First-principles data

crystal	space group	method	result
Tm₂ReC₂	Pnma, #62	r2SCAN meta-GGA	mean Bader charge (Tm) 1.68 e; mean Bader charge (Re) 0.07 e; mean Bader charge (C) -1.71 e
LaMg₄Ni	Pmma, #51	r2SCAN meta-GGA	states at the Fermi level 0.68 per eV per atom
HoMn₂Ge₂	I4/mmm, #139	r2SCAN meta-GGA	plasma frequency 1.77 eV; rms Fermi velocity 1.96 ×10⁵ m/s; resistivity times mean free path 35.7 ×10⁻¹⁶ Ω m²; lowest plasma frequency 1.61 eV; highest plasma frequency 2.04 eV; resistivity times mean free path along best axis 33.1 ×10⁻¹⁶ Ω m²
C₁₄H₁₆O₅	P-1, #2	r2SCAN+rVV10	electron density of states mass 15 m_e; effective density of conduction states at 300 K 1.5e+21 per cm³; distance to the next conduction band 0.00 eV; hole mass 26 m_e; hole density of states mass 11 m_e; effective density of valence states at 300 K 9.3e+20 per cm³